Computed values

1. CaLaAsS in R3m: r2SCAN+rVV10 electric field gradient (EFG) Vzz at sulfur nuclei -1.34 ×10²¹ V/m², EFG asymmetry parameter η at the S site 0.00, S quadrupolar coupling constant CQ (absolute value) 2.24 MHz, highest NQR transition frequency for S 1.12 MHz
2. orthorhombic BaSrSnSe4 in No. 40: r2SCAN+rVV10 electric field gradient (EFG) Vzz at barium nuclei -8.20 ×10²¹ V/m², EFG asymmetry parameter η at the Ba site 0.13, Ba quadrupolar coupling constant CQ (absolute value) 46.8 MHz, highest NQR transition frequency for Ba 23.5 MHz, electric field gradient (EFG) Vzz at strontium nuclei -7.32 ×10²¹ V/m², EFG asymmetry parameter η at the Sr site 0.12
3. CsLiSO4 in Pnma: r²SCAN electric field gradient (EFG) Vzz at cesium nuclei 4.77 ×10²¹ V/m², EFG asymmetry parameter η at the Cs site 0.05, Cs quadrupolar coupling constant CQ (absolute value) 0.396 MHz, highest NQR transition frequency for Cs 0.085 MHz, electric field gradient (EFG) Vzz at lithium nuclei 0.039 ×10²¹ V/m², EFG asymmetry parameter η at the Li site 0.73
4. orthorhombic Ti6RuZn5 in No. 65: r²SCAN electric field gradient (EFG) Vzz at ruthenium nuclei -1.70 ×10²¹ V/m², EFG asymmetry parameter η at the Ru site 0.85, Ru quadrupolar coupling constant CQ (absolute value) 18.9 MHz, highest NQR transition frequency for Ru 5.12 MHz
5. RuBi4 in P4/nbm: r2SCAN+rVV10 electric field gradient (EFG) Vzz at ruthenium nuclei -2.48 ×10²¹ V/m², EFG asymmetry parameter η at the Ru site 0.00, Ru quadrupolar coupling constant CQ (absolute value) 27.5 MHz, highest NQR transition frequency for Ru 8.26 MHz, electric field gradient (EFG) Vzz at bismuth nuclei -28.2 ×10²¹ V/m², EFG asymmetry parameter η at the Bi site 0.54
6. rhombohedral Sc2Ni3Ge in No. 166: r²SCAN electric field gradient (EFG) Vzz at scandium nuclei -0.66 ×10²¹ V/m², EFG asymmetry parameter η at the Sc site 0.00, Sc quadrupolar coupling constant CQ (absolute value) 3.51 MHz, highest NQR transition frequency for Sc 0.752 MHz, electric field gradient (EFG) Vzz at nickel nuclei -1.71 ×10²¹ V/m², EFG asymmetry parameter η at the Ni site 0.66
7. rhombohedral PrAgAl2 in No. 166: r²SCAN electric field gradient (EFG) Vzz at aluminum nuclei 1.16 ×10²¹ V/m², EFG asymmetry parameter η at the Al site 0.02, Al quadrupolar coupling constant CQ (absolute value) 4.11 MHz, highest NQR transition frequency for Al 1.23 MHz
8. monoclinic Cs3SnSb3 in No. 8: r2SCAN+rVV10 electric field gradient (EFG) Vzz at tin nuclei -15.3 ×10²¹ V/m², EFG asymmetry parameter η at the Sn site 0.40
9. UO2(HSO4)2 in P21/c: r²SCAN electric field gradient (EFG) Vzz at uranium nuclei 97.0 ×10²¹ V/m², EFG asymmetry parameter η at the U site 0.09
10. hexagonal V3SiC2 in No. 194: r²SCAN electric field gradient (EFG) Vzz at silicon nuclei -7.34 ×10²¹ V/m², EFG asymmetry parameter η at the Si site 0.00, electric field gradient (EFG) Vzz at carbon nuclei 0.10 ×10²¹ V/m², EFG asymmetry parameter η at the C site 0.00
11. AsTe in I4/mmm: r2SCAN+rVV10 electric field gradient (EFG) Vzz at arsenic nuclei -6.88 ×10²¹ V/m², EFG asymmetry parameter η at the As site 0.00, As quadrupolar coupling constant CQ (absolute value) 51.8 MHz, highest NQR transition frequency for As 25.9 MHz, electric field gradient (EFG) Vzz at tellurium nuclei 5.26 ×10²¹ V/m², EFG asymmetry parameter η at the Te site 0.00
12. tetragonal Sc2CuAuC in No. 123: r²SCAN electric field gradient (EFG) Vzz at scandium nuclei -10.1 ×10²¹ V/m², EFG asymmetry parameter η at the Sc site 0.01, Sc quadrupolar coupling constant CQ (absolute value) 53.6 MHz, highest NQR transition frequency for Sc 11.5 MHz, electric field gradient (EFG) Vzz at copper nuclei -8.31 ×10²¹ V/m², EFG asymmetry parameter η at the Cu site 0.00
13. Au3GeSb2 in I4/mmm: r²SCAN electric field gradient (EFG) Vzz at germanium nuclei 1.72 ×10²¹ V/m², EFG asymmetry parameter η at the Ge site 0.05, Ge quadrupolar coupling constant CQ (absolute value) 8.13 MHz, highest NQR transition frequency for Ge 1.36 MHz, electric field gradient (EFG) Vzz at antimony nuclei -5.86 ×10²¹ V/m², EFG asymmetry parameter η at the Sb site 0.03
14. triclinic RbAlAs2O7 in No. 2: r²SCAN electric field gradient (EFG) Vzz at aluminum nuclei 0.71 ×10²¹ V/m², EFG asymmetry parameter η at the Al site 0.28, Al quadrupolar coupling constant CQ (absolute value) 2.50 MHz, highest NQR transition frequency for Al 0.739 MHz
15. MgAl in P4/mmm: r²SCAN electric field gradient (EFG) Vzz at magnesium nuclei -0.11 ×10²¹ V/m², EFG asymmetry parameter η at the Mg site 0.00, Mg quadrupolar coupling constant CQ (absolute value) 0.506 MHz, highest NQR transition frequency for Mg 0.152 MHz, electric field gradient (EFG) Vzz at aluminum nuclei -0.44 ×10²¹ V/m², EFG asymmetry parameter η at the Al site 0.00
16. Ba2Cd3In in Cm: r²SCAN electric field gradient (EFG) Vzz at indium nuclei 2.42 ×10²¹ V/m², EFG asymmetry parameter η at the In site 0.31, In quadrupolar coupling constant CQ (absolute value) 45.2 MHz, highest NQR transition frequency for In 7.47 MHz